Zr5Ga2Bi2 (Cmce) | r²SCAN | mean Bader basin volume V_Bader of Zr: 17.2 Å^3 | mean Bader basin volume V_Bader of Ga: 23.3 Å^3 | mean Bader basin volume V_Bader of Bi: 34.5 Å^3
HTeSe2 (C2/m) | HSE | bandgap calculated with spin–orbit coupling (SOC): 0.00 eV
Ni2IrB (Cmcm) | r²SCAN | magnitude of the B quadrupole coupling constant: 0.517 MHz | max. NQR freq. (B): 0.277 MHz
Fe2(C2O4)(HPO4)2·4H2O (P2_1/c) | r2SCAN+U+rVV10 | nearest-neighbour H–O distance: 0.98 Å | nearest-neighbour C–O distance: 1.24 Å | nearest-neighbour P–O distance: 1.52 Å | nearest-neighbour Fe–O distance: 1.95 Å
Mg3NbFe8 (R3m) | r²SCAN | per-atom electron population of the occupied Nb(4d) states: 4.5 | Nb 4d-band center vs. EF (occupied states): -2.36 eV | per-atom electron population of the occupied Fe(3d) states: 6.8 | Fe 3d-band center vs. EF (occupied states): -2.38 eV
Y3Cu2Zn (P4/mmm) | r²SCAN | ρλ product along the least favorable axis: 16.0 ×10⁻¹⁶ Ω m²
Fe2Pd3Cu (P4/mmm) | r²SCAN | Drude plasma frequency: 6.37 eV | root mean square (RMS) electron velocity on the Fermi surface: 5.59 ×10⁵ m/s | resistivity–mean free path product (ρλ): 8.41 ×10⁻¹⁶ Ω m² | smallest principal plasma frequency: 6.23 eV | highest plasma frequency ωp in any direction: 6.44 eV | best-axis ρλ: 7.47 ×10⁻¹⁶ Ω m²
Bi2NiSbO8 (Cmmm) | r2SCAN+U | ΔHf: -1.24 eV per atom
Cs2Fe(CO3)2 (C2/m) | r2SCAN+U | mean Bader basin volume V_Bader of Cs: 31.9 Å^3 | mean Bader basin volume V_Bader of Fe: 10.1 Å^3 | mean Bader basin volume V_Bader of C: 3.4 Å^3 | mean Bader basin volume V_Bader of O: 14.8 Å^3
RbMg4BiSb2 (P4/mmm) | r2SCAN+rVV10 | calculated E_gap: 0.85 eV
Rb2CoAuO4 (Amm2) | HSE | calculated smallest direct band-gap energy Eg,dir: 3.96 eV | bandgap calculated with spin–orbit coupling (SOC): 3.84 eV
KPbIF2 (Cmcm) | r²SCAN | c-axis electron effective mass: 0.50 m₀ | electron effective mass me* along the a direction: 0.84 m₀ | me* along b: 2.0 m₀